- YK3Sb2Te6 (C2/m, no. 12): r²SCAN+rVV10 main component Vzz of the EFG tensor at Y 1.42 ×10²¹ V/m², EFG asymmetry (Y) 0.04, main component Vzz of the EFG tensor at Sb -1.08 ×10²¹ V/m², EFG asymmetry (Sb) 0.02, absolute value of eQV_zz/h at the antimony nucleus 14.2 MHz, highest zero-field quadrupole resonance frequency of the Sb nuclei 4.26 MHz
- EuCsF3 (Pm-3m, no. 221): DFT (r2SCAN) main component Vzz of the EFG tensor at Cs 0.00 ×10²¹ V/m², main component Vzz of the EFG tensor at Eu 0.00 ×10²¹ V/m², main component Vzz of the EFG tensor at F -0.16 ×10²¹ V/m², EFG asymmetry (F) 0.00